Computed values

DFT-r2SCAN gives orthorhombic Ta₃SnB (Cmcm) a net magnetization of 0.00 μ_B/atom.
DFT-HSE06 predicts that orthorhombic ScAl₃O₆ (Pna2₁) has a net magnetization of 0.00 μ_B/atom.